DFT results

Task: estimate the DFT-r2SCAN result for orthorhombic intermetallic HfTiZn$_2$In [Amm2, #38].
Answer: magnetization M 0.00 μ_B/atom